DFT results

We ran HSE06 (relaxed in HSE06) on interstitial H in amorphous In2O3 (in cells of 150 atoms) (150-atom sample no. 5, Fermi level at the conduction band minimum, against ½H2) (remark: a learned potential made the glass; the activation energy is too high, to judge by measurements on In-Ga-Zn oxides) and found that its E_f + Em (lowest formation energy, long-range migration barrier), q = +1 is -0.24 eV. When H_i in a-In-Zn-O (In:Zn = 1:2) (156-atom cell, configuration 6, Fermi energy at the conduction band edge, ½H2 reference) is calculated with HSE06 (relaxed in HSE06) (remark: a learned potential made the glass; the activation energy is too high, to judge by measurements), the E_f + Em (lowest formation energy, long-range migration barrier), q = +1 is 0.11 eV.